Simulation summary

r2SCAN run on CaZnAuAl (Cmc21) finished: energy of formation = -0.55 eV per atom
MACE-MPA-0+D3(BJ) (machine-learned potential) run on CaZn3O4 (P-4m2) finished: volume = 13.4 Å³ per atom
r2SCAN run on V2TiO5 (Cmcm) finished: volume = 11.3 Å³ per atom
GFN1-xTB (tight binding) run on PtS (P42/mmc), -1.6% biaxial strain in the (110) plane (remark: doubtful: it relaxed to a cell whose proportions differ from the given one's by over 8%) finished: energy relative to the unstrained cell = 2.841 meV/atom, mean in-plane stress, positive in tension = -1.531 GPa
HSEsol run on In4LaY (F-43m) (remark: without LO-TO splitting) finished: top optical phonon = 209 cm⁻¹
HSE03 run on WTi4 (C2/m) (remark: without LO-TO splitting) finished: top optical phonon = 244 cm⁻¹
r2SCAN run on ordered AgCd0.5Zn1.5Al0.5Ga0.5S4 (P1) finished: volume = 21.2 Å³ per atom
HSE06 run on TaTi2N3 (P63mc) (remark: doubtful: it includes the strain energy of another functional's geometry) finished: energy of formation = -1.23 eV per atom